Relaxed structures from a DFT study of S on P's site at the P core of the 30° Shockley partial in InP (F-43m)

They can include metastable forms and reference structures, such as a clean host or a free molecule. Learned potentials proposed many of the starting structures, and made any amorphous part.

The defect in the dipole's cell (In288P287S, charge -1), relaxed in r2SCAN:
576
Lattice="22.3452 -20.4671 0.9988 21.172 20.4671 -0.9253 0 0 16.707" pbc="T T T"
P 13.008 9.786 -0.411
In 27.552 7.23 -0.251
In 15.435 10.628 -0.277
In 29.915 10.671 -0.327
P 17.89 6.381 -0.233
P 25.146 6.379 -0.194
In 20.308 7.225 -0.193
P 20.289 9.783 -0.205
P 27.521 9.788 -0.247
In 22.703 10.635 -0.197
P 15.47 13.19 -0.248
P 22.715 13.193 -0.153
In 17.895 14.041 -0.167
In 25.125 14.054 -0.185
In 25.218 3.823 -0.137
P 17.97 16.598 -0.071
P 25.17 16.611 -0.097
In 15.769 0.413 0.042
In 20.395 17.467 -0.048
In 27.997 -2.979 0.231
In 13.5 -2.994 0.295
P 32.978 -3.741 0.368
In 11.159 -6.435 0.537
In 32.952 -6.322 0.481
P 11.134 -3.904 0.548
P 8.743 -7.254 0.641
In 6.399 -2.972 0.746
In 35.418 -2.928 0.852
P 6.567 -0.416 0.887
In 4.19 0.441 1.016
P 42.961 -0.442 1.106
In 40.569 0.424 1.173
P 35.62 -0.396 1.285
P 4.42 2.995 1.253
In 6.865 3.831 1.298
P 6.924 6.392 1.416
In 35.926 3.886 1.523
P 35.97 6.437 1.563
In 9.364 7.199 1.598
P 11.822 2.874 1.686
P 33.521 3.128 1.693
In 31.146 7.292 1.709
P 31.131 9.837 1.74
In 11.796 10.669 1.658
In 14.254 3.77 1.828
P 14.224 6.343 1.753
P 28.762 6.389 1.831
In 16.648 7.205 1.844
P 16.648 9.77 1.821
In 26.315 10.634 1.848
P 19.18 2.974 1.942
In 28.825 3.828 1.889
P 21.524 6.377 1.901
In 23.936 7.225 1.894
P 23.907 9.782 1.888
In 19.068 10.624 1.881
P 19.094 13.185 1.923
P 26.311 13.19 1.893
In 21.51 14.044 1.942
P 31.264 -0.453 1.978
In 12.052 0.334 2.047
P 26.427 2.971 1.955
In 21.591 3.821 1.962
P 21.574 16.602 2.037
In 23.988 17.474 2.01
P 24.176 -0.441 2.101
In 19.343 0.423 2.113
In 26.575 0.416 2.067
P 16.951 -0.433 2.156
P 19.531 -17.483 2.304
In 21.939 -16.621 2.255
P 22.008 -14.062 2.339
In 24.424 -13.211 2.341
In 21.995 -6.392 2.335
P 21.928 -3.837 2.254
In 17.089 -2.984 2.287
In 24.341 -2.992 2.263
In 33.508 0.661 2.335
In 17.2 -13.193 2.402
P 24.446 -10.651 2.371
P 17.203 -10.639 2.429
In 19.61 -9.793 2.377
In 26.868 -9.807 2.413
P 19.584 -7.238 2.355
P 26.858 -7.247 2.38
In 14.752 -6.397 2.446
P 14.697 -3.846 2.387
P 29.233 -3.838 2.352
In 31.653 -2.951 2.392
In 29.28 -6.396 2.455
P 31.729 -10.688 2.553
In 12.375 -9.811 2.566
P 12.359 -7.265 2.612
P 34.165 -7.22 2.597
In 7.541 -6.423 2.743
In 9.947 -3.095 2.662
In 36.6 -6.401 2.828
P 7.54 -3.87 2.821
P 36.66 -3.841 2.922
In 39.108 -3.01 3.022
In 7.74 0.424 2.999
P 2.991 -0.432 3.094
S 10.004 -0.624 3.227
P 39.37 -0.461 3.242
In 0.6 0.433 3.155
In 36.98 0.372 3.355
P 8.096 2.944 3.394
P 37.098 2.957 3.576
In 10.566 3.701 3.732
P 10.575 6.294 3.713
In 34.774 7.269 3.669
In 32.379 3.987 3.809
P 32.344 6.515 3.8
In 12.992 7.197 3.821
P 13.004 9.775 3.765
In 29.924 10.653 3.844
P 15.52 2.951 3.95
P 17.882 6.368 3.943
In 27.555 7.235 3.921
P 27.523 9.789 3.927
In 15.428 10.628 3.898
P 15.456 13.194 3.928
P 30.035 2.968 3.964
In 17.939 3.81 4.013
In 25.215 3.821 4.035
P 25.15 6.378 3.979
In 20.301 7.217 3.983
P 20.283 9.775 3.97
In 22.698 10.629 3.979
P 22.71 13.188 4.023
In 17.882 14.038 4.013
In 25.12 14.047 3.994
In 30.123 0.388 4.105
P 22.813 2.969 4.057
P 17.946 16.597 4.118
P 25.167 16.605 4.084
In 20.368 17.466 4.133
P 27.733 -0.451 4.193
P 20.582 -0.438 4.191
In 15.681 0.4 4.216
In 22.974 0.417 4.179
P 23.131 -17.475 4.342
In 25.553 -16.614 4.341
In 20.717 -2.989 4.336
P 13.274 -0.447 4.272
In 18.317 -16.63 4.401
P 25.629 -14.055 4.433
In 20.797 -13.21 4.432
P 23.209 -7.243 4.431
In 18.378 -6.395 4.446
P 18.317 -3.843 4.368
P 25.565 -3.846 4.371
In 27.984 -2.994 4.414
P 18.389 -14.067 4.477
In 28.056 -13.21 4.495
P 20.814 -10.65 4.463
P 28.091 -10.646 4.514
In 16.001 -9.8 4.529
In 23.228 -9.801 4.455
P 15.978 -7.25 4.516
In 25.628 -6.402 4.457
P 32.991 -3.73 4.541
In 13.493 -2.986 4.476
P 13.6 -10.656 4.625
In 30.521 -9.799 4.621
P 30.534 -7.224 4.563
In 11.15 -6.431 4.717
In 32.954 -6.315 4.656
P 8.741 -7.267 4.815
P 11.12 -3.88 4.77
In 6.402 -2.997 4.948
In 35.457 -2.971 5.022
P 6.582 -0.439 5.108
In 33.593 0.653 5.133
In 4.192 0.439 5.195
P 42.889 -0.441 5.291
In 40.497 0.425 5.374
P 4.418 2.992 5.429
P 35.838 -0.472 5.488
In 6.863 3.821 5.478
P 6.923 6.384 5.587
In 35.951 3.893 5.681
P 35.977 6.441 5.746
In 9.361 7.198 5.771
In 11.794 10.668 5.831
P 11.831 2.865 5.893
P 33.563 3.103 5.866
P 14.224 6.346 5.933
In 31.139 7.293 5.909
P 31.13 9.834 5.924
In 14.262 3.774 6.009
In 28.814 3.83 6.032
P 28.756 6.388 6.004
In 16.649 7.206 6.019
P 16.646 9.77 5.994
In 26.311 10.62 6.025
P 19.189 2.973 6.113
P 26.417 2.969 6.128
In 21.599 3.819 6.137
P 21.525 6.375 6.075
In 23.936 7.22 6.068
P 23.902 9.775 6.064
In 19.067 10.62 6.056
P 19.091 13.18 6.096
P 26.301 13.173 6.071
In 21.505 14.04 6.116
P 31.469 -0.382 6.182
P 21.561 16.598 6.207
In 23.969 17.473 6.181
P 16.99 -0.443 6.269
P 24.152 -0.446 6.292
In 19.373 0.423 6.259
In 26.54 0.415 6.267
In 21.92 -16.616 6.434
P 21.927 -3.84 6.439
In 24.338 -2.995 6.445
In 12.094 0.35 6.438
P 19.51 -17.482 6.481
P 21.999 -14.057 6.516
In 24.415 -13.201 6.519
P 24.445 -10.641 6.547
P 19.584 -7.239 6.54
In 21.994 -6.394 6.517
P 14.729 -3.87 6.532
P 29.259 -3.815 6.526
In 17.113 -2.993 6.452
In 17.207 -13.191 6.579
P 17.204 -10.639 6.613
In 19.611 -9.794 6.557
In 26.868 -9.797 6.593
P 26.866 -7.235 6.558
In 14.77 -6.42 6.611
In 29.291 -6.378 6.63
In 31.682 -2.907 6.568
P 31.727 -10.691 6.727
In 12.387 -9.856 6.726
P 12.387 -7.319 6.745
P 34.161 -7.223 6.773
In 7.533 -6.454 6.92
In 9.938 -3.12 6.923
In 36.596 -6.406 7.017
P 7.531 -3.909 7.016
P 36.646 -3.848 7.129
In 39.085 -2.995 7.211
P 2.949 -0.432 7.245
In 0.571 0.439 7.307
In 7.666 0.438 7.257
P 39.309 -0.442 7.464
In 36.918 0.453 7.609
P 8.084 2.961 7.583
P 9.928 -0.639 7.712
P 37.096 3.009 7.769
In 10.563 3.728 7.916
P 10.573 6.313 7.889
In 34.766 7.266 7.854
P 13.005 9.784 7.941
In 32.364 3.901 7.959
P 32.353 6.454 7.97
In 12.993 7.208 7.998
In 29.913 10.643 8.024
P 15.553 2.968 8.122
P 29.997 3 8.132
P 17.893 6.383 8.118
In 27.55 7.219 8.102
P 20.285 9.78 8.148
P 27.516 9.775 8.105
In 15.433 10.626 8.075
P 15.465 13.188 8.105
In 30.177 0.452 8.212
P 22.813 2.968 8.237
In 17.965 3.829 8.185
In 25.218 3.819 8.216
P 25.144 6.374 8.159
In 20.311 7.224 8.159
In 22.699 10.628 8.156
P 22.701 13.184 8.199
In 17.889 14.038 8.187
In 25.109 14.037 8.169
P 27.783 -0.434 8.342
P 17.958 16.596 8.284
P 25.133 16.591 8.255
In 20.379 17.467 8.312
P 13.513 -0.492 8.405
P 20.552 -0.434 8.38
In 15.851 0.43 8.359
In 22.95 0.415 8.37
P 23.124 -17.472 8.513
In 25.546 -16.607 8.514
P 25.576 -3.836 8.548
In 20.71 -2.986 8.518
In 18.326 -16.618 8.588
P 25.625 -14.05 8.606
In 20.798 -13.204 8.614
P 20.817 -10.646 8.643
In 23.231 -9.796 8.635
P 23.215 -7.239 8.61
In 18.371 -6.394 8.629
In 25.633 -6.393 8.634
P 18.308 -3.839 8.555
In 13.554 -3.04 8.634
In 27.996 -2.979 8.585
P 18.391 -14.058 8.66
In 28.056 -13.218 8.67
P 28.09 -10.652 8.689
In 15.991 -9.802 8.711
P 15.968 -7.249 8.704
P 30.53 -7.226 8.739
P 32.977 -3.741 8.721
P 13.586 -10.651 8.822
In 30.518 -9.801 8.795
In 32.951 -6.321 8.833
In 11.184 -6.571 8.86
P 11.234 -4.058 8.862
P 8.742 -7.285 8.99
In 6.354 -3.006 9.111
In 35.418 -2.927 9.206
P 6.387 -0.445 9.257
In 4.056 0.47 9.374
P 42.934 -0.442 9.478
In 40.548 0.425 9.535
P 35.623 -0.395 9.641
P 4.405 3.007 9.606
In 6.864 3.829 9.666
P 6.92 6.39 9.771
In 35.926 3.886 9.884
P 35.969 6.437 9.932
P 9.977 -0.639 9.962
P 11.894 2.924 10.042
P 33.521 3.128 10.049
In 9.36 7.208 9.951
In 11.796 10.672 10.01
P 14.245 6.383 10.105
In 31.146 7.288 10.064
P 31.132 9.833 10.097
In 14.305 3.823 10.179
In 28.825 3.827 10.245
P 28.762 6.387 10.187
In 16.669 7.227 10.198
In 23.938 7.225 10.248
P 16.656 9.786 10.174
P 23.908 9.782 10.241
In 19.076 10.632 10.236
In 26.316 10.631 10.2
P 26.313 13.186 10.241
P 31.266 -0.452 10.333
P 19.188 2.977 10.294
P 26.426 2.97 10.31
In 21.598 3.823 10.315
P 21.527 6.378 10.254
P 19.095 13.191 10.278
In 21.511 14.045 10.298
In 12.259 0.405 10.41
In 26.574 0.416 10.424
P 21.567 16.602 10.392
In 23.979 17.472 10.368
P 16.966 -0.431 10.502
P 24.174 -0.44 10.462
In 19.358 0.426 10.466
In 21.926 -16.615 10.614
P 21.929 -3.836 10.616
In 17.108 -2.984 10.642
In 24.342 -2.991 10.621
P 19.521 -17.482 10.66
P 22.002 -14.058 10.695
In 24.417 -13.205 10.7
P 24.444 -10.646 10.726
In 19.61 -9.793 10.735
P 19.585 -7.238 10.718
P 26.857 -7.244 10.735
In 21.996 -6.391 10.693
P 14.721 -3.857 10.745
P 29.233 -3.837 10.706
In 31.654 -2.95 10.746
In 33.511 0.661 10.691
In 17.2 -13.193 10.761
P 17.203 -10.639 10.792
In 26.865 -9.803 10.768
In 14.758 -6.41 10.8
In 29.28 -6.395 10.809
In 9.979 -3.098 10.84
P 31.727 -10.682 10.903
In 12.38 -9.824 10.933
P 34.165 -7.218 10.95
P 12.367 -7.28 10.98
In 7.543 -6.427 11.086
P 7.57 -3.879 11.146
In 36.6 -6.4 11.182
In 7.829 0.42 11.178
P 36.659 -3.84 11.278
In 39.107 -3.01 11.382
P 2.958 -0.436 11.473
In 0.576 0.437 11.527
P 39.369 -0.461 11.611
In 36.979 0.371 11.717
P 8.145 2.93 11.73
P 37.097 2.955 11.935
In 34.771 7.284 12.035
In 10.606 3.741 12.076
P 10.584 6.325 12.058
P 13.009 9.791 12.118
In 32.38 3.991 12.165
P 32.344 6.52 12.159
In 13.004 7.216 12.176
In 29.927 10.669 12.197
P 15.539 2.978 12.304
P 30.036 2.97 12.32
P 17.894 6.38 12.298
P 25.151 6.382 12.335
In 20.312 7.226 12.338
In 27.556 7.242 12.276
P 20.292 9.784 12.324
P 27.526 9.797 12.281
In 15.435 10.639 12.253
In 22.707 10.637 12.333
P 15.461 13.202 12.283
In 25.134 14.057 12.344
P 22.812 2.972 12.414
In 17.959 3.822 12.368
In 25.215 3.824 12.391
P 22.723 13.196 12.375
In 17.887 14.043 12.369
P 25.197 16.616 12.423
P 27.734 -0.45 12.549
In 22.966 0.419 12.539
In 30.124 0.39 12.46
P 17.953 16.601 12.475
In 20.376 17.467 12.494
P 13.294 -0.443 12.594
P 20.571 -0.434 12.558
In 15.7 0.431 12.552
P 23.127 -17.471 12.695
In 25.549 -16.61 12.701
P 18.312 -3.836 12.735
P 25.566 -3.844 12.728
In 20.713 -2.986 12.697
In 18.315 -16.63 12.76
P 18.389 -14.067 12.836
P 25.628 -14.051 12.788
In 20.797 -13.209 12.791
P 20.815 -10.649 12.821
In 23.228 -9.8 12.813
P 23.21 -7.242 12.789
In 18.373 -6.39 12.806
In 25.629 -6.4 12.813
In 13.478 -2.993 12.805
In 27.985 -2.993 12.77
In 28.055 -13.207 12.851
P 28.092 -10.643 12.866
In 15.998 -9.792 12.89
P 15.971 -7.242 12.883
P 30.534 -7.222 12.916
P 32.99 -3.73 12.896
P 13.594 -10.637 13.006
In 30.521 -9.796 12.975
In 11.125 -6.354 13.037
In 32.955 -6.314 13.01
P 11.072 -3.783 13.037
P 8.74 -7.249 13.166
In 6.44 -2.981 13.274
In 35.457 -2.972 13.378
P 6.71 -0.425 13.354
In 4.291 0.431 13.498
In 33.593 0.654 13.489
P 42.899 -0.441 13.672
In 40.506 0.425 13.741
P 35.835 -0.474 13.847
P 4.444 2.988 13.767
In 6.889 3.814 13.815
P 6.934 6.382 13.93
In 35.951 3.896 14.038
P 35.978 6.444 14.103
In 9.368 7.205 14.126
P 11.864 2.926 14.223
P 33.564 3.105 14.221
In 11.797 10.672 14.188
P 14.241 6.373 14.286
In 31.141 7.311 14.264
P 16.656 9.785 14.348
P 31.128 9.854 14.28
In 14.281 3.807 14.366
In 28.815 3.837 14.386
P 21.528 6.378 14.432
P 28.759 6.398 14.359
In 16.663 7.224 14.373
In 23.939 7.227 14.423
P 23.91 9.784 14.419
In 19.078 10.631 14.41
In 26.318 10.637 14.379
P 26.318 13.192 14.424
P 31.469 -0.382 14.536
P 19.184 2.976 14.475
P 26.418 2.973 14.483
In 21.596 3.821 14.495
P 19.105 13.19 14.45
In 21.521 14.05 14.469
In 24.009 17.482 14.529
P 16.941 -0.429 14.642
P 24.15 -0.444 14.648
In 19.338 0.423 14.621
In 26.539 0.419 14.621
P 21.592 16.608 14.559
In 12.024 0.386 14.656
P 19.515 -17.482 14.837
In 21.926 -16.619 14.792
P 21.925 -3.838 14.797
In 17.08 -2.981 14.806
In 24.336 -2.994 14.801
P 22.003 -14.06 14.872
In 17.207 -13.188 14.935
In 24.419 -13.203 14.878
P 24.449 -10.643 14.903
In 19.612 -9.791 14.913
In 26.871 -9.797 14.947
P 19.583 -7.236 14.896
P 26.868 -7.235 14.912
In 21.993 -6.392 14.872
P 14.685 -3.841 14.895
P 29.26 -3.815 14.88
In 31.683 -2.906 14.922
P 17.205 -10.635 14.97
In 14.747 -6.392 14.966
In 29.293 -6.378 14.985
P 31.73 -10.684 15.08
In 12.366 -9.779 15.086
P 12.339 -7.225 15.106
P 34.164 -7.219 15.127
In 9.938 -2.926 15.213
In 7.547 -6.41 15.274
In 36.598 -6.404 15.372
P 7.569 -3.868 15.353
P 36.649 -3.846 15.484
In 7.862 0.426 15.521
In 39.089 -2.996 15.567
P 3.05 -0.425 15.582
In 0.647 0.431 15.658
P 39.31 -0.443 15.823
P 10.101 -0.535 15.939
P 8.087 2.973 15.924
In 36.92 0.452 15.965
P 37.1 3.007 16.12
In 10.552 3.727 16.245
P 10.578 6.317 16.241
In 34.761 7.285 16.2
In 32.364 3.907 16.311
P 32.352 6.46 16.321
In 12.995 7.209 16.353
P 15.538 2.961 16.482
P 29.998 3.003 16.484
In 17.948 3.825 16.545
In 30.177 0.455 16.564
P 22.812 2.97 16.593
P 13.406 -0.458 16.749
P 20.539 -0.433 16.732
P 27.784 -0.434 16.693
In 22.94 0.415 16.721
P 23.145 -17.476 16.863
In 18.33 -16.62 16.942
In 25.571 -16.623 16.862
P 18.291 -3.832 16.902
P 25.578 -3.837 16.901
In 20.696 -2.985 16.87
P 18.395 -14.059 17.012
P 25.637 -14.061 16.957
In 20.802 -13.206 16.968
In 28.066 -13.223 17.017
P 28.094 -10.655 17.04
P 20.82 -10.647 16.995
In 23.233 -9.797 16.989
P 23.217 -7.24 16.962
In 18.361 -6.387 16.979
In 25.635 -6.394 16.987
In 15.986 -9.79 17.062
P 15.955 -7.236 17.052
P 30.531 -7.228 17.094
P 13.577 -10.627 17.16
In 30.521 -9.803 17.151
